compound, case, functional, remark, energy of the activated complex relative to the reactant in the gas phase [eV]
the reaction chd* → cyclo[CH2CHCHCHCHCH]* + H* on Mo(110) precovered with 1.8 CH2CHCHCH2 per nm², "1.12 nm² cell, chd: 1,3-cyclohexadiene", RPBE//rev-vdW-DF2, the layer has a lower arrangement that the search missed; any barrier to entering the layer is left out, -0.35